Compound  Space group  System  Method  Mean outward shift of the defect site's first shell of neighbours [Å]  Largest shift of a host atom [Å]
SnSi4C3Ge2  P3m1, no. 156  neutral Ge vacancy defect (3-fold site), 30 atoms/cell  GGA-PBEsol  -0.479  0.503